Calculated properties

PBEsol predicts that the (110) surface of monoclinic Ti4Ta4W3 (space group C2/m, No. 12) (13.4 Å thick film) has a N(E) within ~0.2 eV of EF of 1.244 states/eV per atom. r2SCAN predicts that a neutral Cu vacancy in Ni2CuIn (space group I-4m2) (32-atom cell) has a N(E) within ~0.4 eV of EF of 0.780 states/eV per atom. PBEsol gives an Ag dopant on a Mo site (AgMo) in rocksaline MgMoN2 (substitution level 1/8) (remark: doubtful: the moment doesn't fit the electron count, so bands are partly filled on this k-mesh) a computed occupied-unoccupied gap of 0.000 eV. HSE06 predicts that monoclinic Ni3AgSn3 (space group Cm, No. 8) has a computed energy band gap of 0.00 eV.